Calculated properties

| Compound | Symmetry | Method | Bulk modulus [GPa] |
|---|---|---|---|
| Ba2CdWO6 | I4/m, No. 87 | DFT-LDA | 146 |
| Mn2FeZn | F-43m, No. 216 | PET-OMat-S (machine-learned potential) | 104 |
| SrLaCu2P2 | P-3m1, No. 164 | PET-OMAD-S (machine-learned potential) | 80 |
| CsYIn2I6 | R3, No. 146 | GGA-PBEsol | 11 |
| Ta4Mo3Pt | Pmmm, No. 47 | GGA-PBEsol | 252 |
| Cu4Zn2Ge2Se5S3 | P1, No. 1 | PET-OMat-S (machine-learned potential) | 64 |
| Na3AuI2 | I4/mmm, No. 139 | PET-MAD-S 1.6 (machine-learned potential) | 18 |
| HfZr2ScGa4Sb4 | Imm2, No. 44 | GGA-PBEsol | 88 |
| HfZr3Nb4N4 | I4mm, No. 107 | GGA-PBEsol | 217 |
| Rb2InGaH4 | Amm2 | GGA-PBEsol | 18 |
| AlB4N5 | I-4m2, No. 119 | GFN1-xTB (tight binding) | 297 |
| Co2Ge2Si | P-3m1, No. 164 | GGA-PBEsol | 167 |